N12 predicts that tetragonal CoCuPt(100) (I4mm) (d$_{slab}$ = 10.6 Å) has a vacuum work function of 4.41 eV.